formula  space group  functional  remark  ΔH$_{mix}$ relative to BaCu$_{2}$O$_{3}$ (Cmmm) and CdCu$_{2}$O$_{3}$ (Cmmm) [meV per atom]
Cu$_{4}$CdBaO$_{6}$  #12  r2SCAN  doubtful: the cell and its end members may not have kept one structure  39.88